Simulation summary

1. Pb1 Yb1 Zn1 (P63mc): r2SCAN meta-GGA shear modulus 33.7 GPa, Young's modulus 83 GPa
2. Cl2 I1 La1 (Cmcm): r2SCAN meta-GGA formation energy -2.43 eV/atom
3. Fe3 O6 Ti1 (P1): r²SCAN+U lead of parallel spins over the best other order -83 meV per magnetic atom
4. Nb3CuGa2 (Cmcm), no spin: r2SCAN meta-GGA density 8.35 g/cm³, cohesive energy 4.98 eV/atom, states at Fermi level 0.529 per eV per atom
5. Lu4Nb2O11 (P-1): DFT (PBE) density 8.20 g/cm³, energy above competing phases 31 meV/atom, cohesive energy 7.03 eV/atom
6. CuNb4N5 (P-6m2): r2SCAN meta-GGA (remark: the magnetic order is undecided) largest atomic moment 0.18 μB, magnetisation 0.10 T, size of the spin polarisation at Fermi level 17 %, lead of parallel spins over the best other order 4 meV per magnetic atom
7. α-KNO3 (Pnma): DFT (PBE) formation energy -1.00 eV/atom; vs experiment: formation enthalpy = -494.5 kJ/mol, or -1.025 eV/atom (niter, 298 K)
8. Cl2 Cs5 S4 Ta1 (Pmmn): HSE06 hybrid DFT net magnetic moment 0.00 μB/atom
9. Mg1 P1 Rb1 (P4/nmm): G0W0 from r²SCAN, before the exciton calculated band gap by G0W0, before the exciton 2.82 eV
10. Ge2 La1 Ni1 Zn4 (P4/mmm): r2SCAN meta-GGA bulk modulus 89 GPa
11. YF3 (Pmmn): r2SCAN meta-GGA net magnetic moment 0.00 μB/atom
12. Al1 Fe1 Sm1 (Amm2): r2SCAN meta-GGA density 6.67 g/cm³, energy above competing phases 71 meV/atom, states at Fermi level 0.51 per eV per atom